Q: What does HSE06-D3//r²SCAN+rVV10 give for Si(OEt)4 adsorbed on amorphous HfO2 with 6.7 F per nm² (coverage 0.84 per nm², intact) (remark: not checked against measurements; one small patch, and a learned potential made the glass; the surface is metastable, as it has a lower form)?
A: The adsorption energy (negative if bound) is -2.40 eV.

Task: estimate the rev-vdW-DF2 result for AlI3 adsorbed on the mixed aluminum/cobalt-terminated (110) face of CoAl already covered with 3.3 iodine atoms per square nanometer (0.91 nm² cell) (remark: this method missed its lab check on clean surfaces).
Answer: adsorption energy (negative if bound) -2.72 eV